Q: What does r2SCAN meta-GGA give for ThUSe2 (P4/mmm)?
A: The largest atomic moment is 2.64 μB, the magnetisation is 0.00 T, the size of the spin polarisation at Fermi level is 0.0 % and the lead of parallel spins over the best other order is -29 meV per magnetic atom.

Q: What does r2SCAN meta-GGA give for Pr₂Co₂Si₂I (I4/mmm) (remark: 4f moments left out)?
A: The largest atomic moment is 0.84 μB, the magnetisation is 0.00 T and the size of the spin polarisation at Fermi level is 0.0 %.

Task: estimate the r2SCAN meta-GGA result for Ba₃Gd₄O₉ (R3).
Answer: largest atomic moment 6.84 μB, magnetisation 0.00 T and lead of parallel spins over the best other order -3 meV per magnetic atom

Q: What does r²SCAN+rVV10 give for BaSc₂Sb (Cmcm) (remark: the magnetic order is undecided)?
A: The largest atomic moment is 0.36 μB, the magnetisation is 0.08 T, the size of the spin polarisation at Fermi level is 4 % and the lead of parallel spins over the best other order is 1.1 meV per magnetic atom.

Q: What does r2SCAN meta-GGA give for VW₂B₄ (P4₂/mmc)?
A: The largest atomic moment is 0.38 μB, the magnetisation is 0.00 T, the size of the spin polarisation at Fermi level is 0.0 % and the lead of parallel spins over the best other order is -6 meV per magnetic atom.

Q: What does r²SCAN+U give for CoMnSbO₆ (C2)?
A: The largest atomic moment is 3.05 μB, the magnetisation is 0.00 T and the lead of parallel spins over the best other order is -30.5 meV per magnetic atom.

Q: What does r2SCAN meta-GGA give for rutile nickel fluoride (P4₂/mnm)?
A: The largest atomic moment is 1.71 μB, the magnetisation is 0.00 T and the lead of parallel spins over the best other order is -31 meV per magnetic atom.
As measured, NiF2 (P42/mnm) has an ordered moment of 2 μB (rutile, for Ni).

Q: What does DFT (PBE) give for BaYPb (Pnma)?
A: The largest atomic moment is 0.30 μB, the magnetisation is 0.10 T, the size of the spin polarisation at Fermi level is 77 % and the lead of parallel spins over the best other order is 21 meV per magnetic atom.

Task: estimate the r²SCAN+U result for Li₃FeO₄ (Cmmm).
Answer: largest atomic moment 2.53 μB, magnetisation 0.00 T, size of the spin polarisation at Fermi level 0.0 % and lead of parallel spins over the best other order -5 meV per magnetic atom

Task: estimate the r²SCAN+U result for ilmenite-type ZnMnO₃.
Answer: largest atomic moment 2.65 μB, magnetisation 0.72 T and lead of parallel spins over the best other order 5 meV per magnetic atom

Q: What does r2SCAN meta-GGA give for URh₂B₂C (I4/mmm) (remark: the magnetic order is undecided)?
A: The largest atomic moment is 1.99 μB, the magnetisation is 0.00 T, the size of the spin polarisation at Fermi level is 0.0 % and the lead of parallel spins over the best other order is 0.0 meV per magnetic atom.

Q: What does r2SCAN meta-GGA give for ε-iron monosilicide (remark: the magnetic order is undecided)?
A: The largest atomic moment is 1.50 μB, the magnetisation is 0.00 T, the size of the spin polarisation at Fermi level is 0.0 % and the lead of parallel spins over the best other order is -1.9 meV per magnetic atom.
In experiments on FeSi (phase not stated), the saturation moment per atom is 0.1 μB (5 K, disordered alloy, per Fe atom, magnetisation measurements).

Task: estimate the r2SCAN meta-GGA result for RhIr₂Pt₂ (I4/mmm).
Answer: largest atomic moment 0.61 μB, magnetisation 0.14 T, size of the spin polarisation at Fermi level 7 % and lead of parallel spins over the best other order 5 meV per magnetic atom

Q: What does r2SCAN meta-GGA give for Zr₂TcCo (Fm3̄m)?
A: The largest atomic moment is 1.37 μB, the magnetisation is 0.00 T, the size of the spin polarisation at Fermi level is 0.0 % and the lead of parallel spins over the best other order is -61.7 meV per magnetic atom.

Q: What does r2SCAN meta-GGA give for ZrVGe (I4/mmm)?
A: The largest atomic moment is 1.26 μB, the magnetisation is 0.00 T, the size of the spin polarisation at Fermi level is 0.0 % and the lead of parallel spins over the best other order is -49 meV per magnetic atom.

Q: What does r2SCAN meta-GGA give for NpOTe (P4/nmm) (remark: the magnetic order is undecided)?
A: The largest atomic moment is 2.83 μB, the magnetisation is 0.00 T and the size of the spin polarisation at Fermi level is 0.0 %.

Q: What does r2SCAN meta-GGA give for CoRhGe (Pnma)?
A: The largest atomic moment is 1.30 μB, the magnetisation is 0.45 T, the size of the spin polarisation at Fermi level is 67 % and the lead of parallel spins over the best other order is 13 meV per magnetic atom.

Task: estimate the r2SCAN meta-GGA result for Er₂Ru₂Tl (Cmmm) (remark: 4f moments left out; the magnetic order is undecided).
Answer: largest atomic moment 0.39 μB, magnetisation 0.09 T, size of the spin polarisation at Fermi level 24 % and lead of parallel spins over the best other order 0.0 meV per magnetic atom

Task: estimate the r2SCAN meta-GGA result for Er₂MgCo₂ (Cmmm) (remark: 4f moments left out).
Answer: largest atomic moment 1.49 μB, magnetisation 0.00 T, size of the spin polarisation at Fermi level 0.0 % and lead of parallel spins over the best other order -36 meV per magnetic atom

Task: estimate the r2SCAN meta-GGA result for Ti3IrGa5 (P-62m).
Answer: largest atomic moment 0.37 μB, magnetisation 0.00 T, size of the spin polarisation at Fermi level 0.0 % and lead of parallel spins over the best other order -6.9 meV per magnetic atom

Q: What does r²SCAN+rVV10 give for ThCoSi (I4₁md)?
A: The largest atomic moment is 0.75 μB, the magnetisation is 0.15 T, the size of the spin polarisation at Fermi level is 2 % and the lead of parallel spins over the best other order is 9 meV per magnetic atom.

Q: What does r2SCAN meta-GGA give for WFeP₂ (P6₃/mmc)?
A: The largest atomic moment is 1.79 μB, the magnetisation is 0.00 T, the size of the spin polarisation at Fermi level is 0.0 % and the lead of parallel spins over the best other order is -13 meV per magnetic atom.

Task: estimate the r2SCAN meta-GGA result for ScUO₄ (P4/mmm) (remark: the magnetic order is undecided).
Answer: largest atomic moment 0.94 μB, magnetisation 0.17 T, size of the spin polarisation at Fermi level 100 % and lead of parallel spins over the best other order 1 meV per magnetic atom

Q: What does r2SCAN meta-GGA give for Gd₂CH₂ (P3̄m1)?
A: The largest atomic moment is 6.89 μB, the magnetisation is 2.24 T, the size of the spin polarisation at Fermi level is 99 % and the lead of parallel spins over the best other order is 4 meV per magnetic atom.